When C at the Ga site near the GaN(0001) interface with Al2O3 on top (at a depth of 1.3 Å in GaN, measured from interface 1 between its Ga face (0001) and Al2O3) is calculated with r2SCAN meta-GGA (remark: one site in one model; one charge is only metastable; includes a wider rearrangement of the stack; the same calculation in HSE06 missed its lab check), the 0/-3 CTL relative to the GaN VBM is 2.72 eV and the -1/-2 CTL relative to the GaN VBM is 2.95 eV.
When an O vacancy with added F near the interface of SiO2 on the polar faces of GaN (GaN(000-1)/a-SiO2, N face, interface 2, distance 1.4 Å into a-SiO2) is calculated with HSE06 hybrid DFT (remark: one site in one model; a metastable level; its depth differs with its charge; this method missed its lab check), the 0/-1 CTL relative to the GaN VBM is 2.92 eV.